Compound, Symmetry, Case, Method, Remark, ⁷⁵As isotropic hyperfine coupling constant a_iso [MHz], Axial hyperfine interaction parameter b for ⁷⁵As (where A∥ = a + 2b) [MHz]
zinc-blende GaAs, F-43m, "Ga on As's site next to N on As's site, charge 0, spin 1, about Cs symmetry, nucleus: As with 4 Ga at 2.44 to 2.56 Å, 3.81 Å from the atom with the most spin, mean of 2 alike", PBEsol on HSE06 geometries, the ground state is unsure; the isotropic part lacks core polarization; in a test radical the isotropic part was over 25% off the all-electron value, 24.3, 6.33